DFT results

[r2SCAN+rVV10] PtCoO₂(0001) (R-3m) deposited on Ta₂AlC(0001) (P6₃/mmc): work of separation W_sep = 7.73 J/m², shortest distance across the interface = 2.46 Å, contact potential = 0.514 eV
[r2SCAN+rVV10] CuInSe₂(101) (I-42d) deposited on BaSnO₃(110) (Pm-3m), fit 2: work of separation W_sep = 0.748 J/m², shortest distance across the interface = 2.14 Å, interface dipole potential = 0.384 eV
[r2SCAN+rVV10] V₃B₄(001) (Immm) deposited on Ag₂SO₄(001) (Fddd) (remark: this method failed a lab check: work of separation): work of separation W_sep = 2.55 J/m²
[r2SCAN+rVV10] CdSe(110) (F-43m) deposited on PbSe(110) (Fm-3m): work of separation W_sep = 0.792 J/m², shortest distance across the interface = 2.68 Å, interface dipole potential = 0.473 eV